First-principles data

## inward diffusive transport of F at the mixed Ni–Si termination of NiSi(010), with b < a < c, the weakest-bound member of an adsorbed layer of F at 5.2 atoms/nm² (3 per cell), the others staying on the surface, from the most stable surface site into the most stable site in the first 2.15 Å beneath the surface
rev-vdW-DF2 results
remark: not checked against measurements; the saddle leads to a state with a displaced host atom
E_a (overall, without ZPE): 3.85 eV

## W(110) with a terrace F density of 0.9 per nm², etch step *WOF2 + *F → WOF3(g) (the W is an adatom, and takes F from the terrace), cell area 1.13 nm²
rev-vdW-DF2//r2SCAN+rVV10 results
remark: not checked against measurements; the open-shell product is less sure; the saddle may be that of another motion
highest overall barrier between any state and a later state, with the desorption step counted: 4.43 eV

## hydroxylated monoclinic HfO2(001), with 7.6 bridging OH per nm², etch step *Hf + *OH + HF(g) + HF(g) → *Hf-F + HF(g) + H2O(g) (HF turning OH into H2O, with a second HF as the proton's relay), cell area 1.06 nm²
rev-vdW-DF2//r2SCAN+rVV10 results
remark: not checked against measurements; a better way to the gas may need less; no saddle was found; the barrier from the intact adsorbed state is unknown
highest overall barrier between any state and a later state, with the desorption step counted: 1.73 eV

## S penetration into Nb(110), S coverage 1.6 × 10¹⁴ cm⁻², on-surface → subsurface (to 2.15 Å depth), lowest-energy site for each
BEEF-vdW on rescaled rev-vdW-DF2 geometries results
remark: not checked against measurements
E_a (overall, without ZPE): 2.86 eV